Computed values

| compound | symmetry | case | method | result |
|---|---|---|---|---|
| ZnGeO₃ | C2/m, No. 12 | - | PBE | computed band gap 1.31 eV |
| cubic ReO₃ | Pm3̄m, No. 221 | (110) plane strained biaxially by +1% | WC | mean Fermi speed 8.644 10⁵ m/s; E_strain 3.727 meV/atom; mean biaxial stress (tension positive) 4.410 GPa |
| Co₄Ni₃Cu | Pmmm, No. 47 | under 4 GPa pressure | EAM (force field) | volume 10.9 Å^3/atom |
| LiMg₂Mn₃O₈ | R3m, No. 160 | (0001) plane strained biaxially by -2.4% | PBEsol | lattice parameter a 5.590 Å; unit-cell parameter c 14.75 Å; crystal density 4.347 g/cm3; mean nearest-neighbor separation 1.901 Å; shortest center-to-vertex distance in the Mn coordination polyhedron 1.880 Å; distance from manganese to the furthest atom in its first coordination sphere 1.939 Å |
| alpha-W₂C | P3̄m1, No. 164 | (0001) plane strained biaxially by -1.6% | PBEsol | density of states within about 0.2 eV of the Fermi energy 0.485 states/eV per atom; mean Fermi speed 7.118 10⁵ m/s; E_strain 8.745 meV/atom; mean biaxial stress (tension positive) -7.244 GPa |
| Ge₂SeSO₆ | Pm, No. 6 | - | r2SCANh | computed band gap 3.78 eV |
| Ba₂Ca₃As₂O₂ | I4/mmm, No. 139 | - | PBEsol | formation energy per atom -1.83 eV per atom |
| In2GaAlSb4 | R3m | - | PET-OMat-S (machine-learned potential) | volume 33.3 Å^3/atom |